Calculated properties

Compound & Symmetry & System & Functional & Remark & Result \\
\hline
gaseous SnCl3(SMe) & - & name: trichloro(methanethiolato)tin & G0W0@ωB97X-D3(BJ)//ωB97X-D3(BJ) & not checked against measurements & binding energy of occupied level 14 (counted from the highest, with levels of like energy grouped) 25.8 eV \\
amorphous In-Ga oxide (In:Ga = 1:2) & - & O atom (bonded to 3 In; 3.24 Å from the defect) at an O vacancy (charge +2; the missing O was bonded to 1 In and 2 Ga; nearest metals Ga at 2.4 Å, In at 2.5 Å, Ga at 2.5 Å, In at 3.1 Å and Ga at 3.6 Å) & DFT (r2SCAN) & such values missed their lab check; a learned potential made the glass; includes a lasting rearrangement of the glass & quadrupole coupling C_Q of ¹⁷O 3.29 MHz; field-gradient asymmetry η 0.88 \\
hexagonal La2O3 & P-3m1 & Bi on La's site & r²SCAN with HSE06 band edges & such peaks were too low in GaN & emission peak if radiative (hole capture at charge -2) 2.61 eV \\
reaction Ru(acac)2(CO)2* → Ru(acac)(CO)2* + acac* on Al-terminated RuAl(100) precovered with 1.9 acac per nm² & - & 1.61 nm² cell, acac: acetylacetonate & r²SCAN+rVV10//rev-vdW-DF2 & the same calculation in rev-vdW-DF2 missed its lab check on clean surfaces' barriers; an adsorbed state may be short-lived; the barrier may be far too high, as the path may not begin at the reactant's lowest pose & activation barrier from the adsorbed reactant 1.32 eV \\
WCl(ads) on Si-terminated t-WSi₂(112) (O precoverage = 14.5 nm⁻²) & - & in-plane cell area 1.24 nm² & rev-vdW-DF2 & the surface itself rearranges; the layer rearranges into a higher form than its reference, and a lower one may exist; the layer has a lower arrangement that the search missed; may include a further rebuilding of the surface & shortest bond from adsorbate W to surface Si 2.59 Å; shortest bond from adsorbate W to surface W 3.29 Å; W-Cl bond length within the adsorbate 2.30 Å \\
amorphous In-Ga-Zn-O (In:Ga:Zn = 2:1:2) & - & O atom (bonded to 2 Ga and 1 Zn; to 1 In, 2 Ga and 1 Zn without the defect; 2.90 Å from the defect) at an O vacancy holding two H (charge 0; as two H on metals; the missing O was bonded to 2 In and 1 Zn; nearest metals Zn at 2.0 Å, In at 2.1 Å, Zn at 2.9 Å, In at 3.1 Å and Zn at 3.4 Å) & DFT (r2SCAN) & such values missed their lab check; a learned potential made the glass; includes a lasting rearrangement of the glass & quadrupole coupling C_Q of ¹⁷O -3.46 MHz; field-gradient asymmetry η 0.36 \\
ferroelectric orthorhombic (Pca2_1) Hf₀.₅Zr₀.₅O₂(111) sandwiched between short-circuited Rh(111) electrodes & - & 6 cation planes thick, ordered alloy, fcc Rh strained to fit the film, abrupt single-domain model, polarization counted from cubic fluorite, with 1/2 N added for each outermost cation at its top interface, polarized toward the top interface & LDA on r²SCAN+rVV10 geometries & the same calculation in HSE06 missed its lab check & electron barrier (interface that the polarization points away from) 1.80 eV; electron barrier (interface that the polarization points toward) 2.01 eV; hole barrier (interface that the polarization points away from) 2.19 eV; hole barrier (interface that the polarization points toward) 1.97 eV \\
bare Al(111) & - & band of the antisymmetric N-C stretch of CH3 bonded to N (mixed with the rock of CH3 bonded to N; the lower in wavenumber of 2 such; one mode per cell) at the reacting site after the step Hf(NMe2)4 → Hf(NMe2)3* + NMe2*, 1.1 nm² cell & r²SCAN+rVV10 & the product may have lower forms & mean length of the stretching bonds 1.476 Å; Cartesian force constant between the bond's two atoms (along the bond) 17.3 eV/Å²; share of the named motion in the band 57 % \\
α-cristobalite SiO₂(101) with a single-silanol density of 4.9 nm⁻² & - & reaction O-Ge(OEt)3* + H2O → O-Ge(OH)(OEt)2* + EtOH (co-reactant's ligand exchange; following O-H* + Ge(OEt)4 → O-Ge(OEt)3* + EtOH; the grafted Ge is bonded to one O of the surface), in-plane supercell area of 1.63 nm² & transition-state theory on r²SCAN+rVV10 & this method missed its lab check on barriers; a higher saddle may lie on the way; the products lie above the transition state & log10 of the rate constant of crossing the barrier in s⁻¹ (from the adsorbed state, 300 °C) 5.5; log10 of the rate constant of crossing the barrier in s⁻¹ (from the adsorbed state, 400 °C) 6.4 \\
uncovered (111) face of copper & - & band of the bend of CH bonded to two C (the 5th highest in wavenumber of 8 such; 2 modes per cell) at the reacting site after the step aniline → NHPh* + H* (aniline dissociates at a bond to H), in-plane cell area of 0.9 nm² & DFT (PBEsol) & not checked against measurements; the product may have lower forms & infrared intensity (per cell, field normal to the surface) 0.1 km/mol \\
isolated Co atom on a WS₂ monolayer under 1.5% in-plane biaxial tensile strain & - & - & r²SCAN+rVV10 & this method missed its lab check on barriers & hopping diffusion barrier in the easiest direction 0.822 eV \\
amorphous In-Ga-Zn-O (In:Ga:Zn = 4:1:1) & - & O atom (bonded to 4 In; 2.90 Å from the defect) at an O vacancy holding one H (charge -1; as H on metal; the missing O was bonded to 4 In; nearest metals In at 1.6 Å, In at 2.0 Å, In at 2.3 Å, In at 2.7 Å and In at 3.8 Å) & HSE06 on r²SCAN geometries & such values missed their lab check; a learned potential made the glass; it may ionize in a larger cell; metals trap two of the electrons, and in HSE06 such forms are almost never as stable as charge +1 & quadrupole coupling C_Q of ¹⁷O -2.90 MHz \\